* vacant O site near the boundary between non-crystalline SiO2 and non-crystalline InGaZnO4, 2.2 angstroms inside the InGaZnO4 (amorphous) from interface 2: HISS (remark: one site in one model; shallow levels aren't counted; the defect moves or rebonds away from this site; a lower structure may be missing) stable charge with the Fermi level at the VBM of amorphous InGaZnO4 2 e, stable charge with the Fermi level at the CBM of amorphous InGaZnO4 0.00 e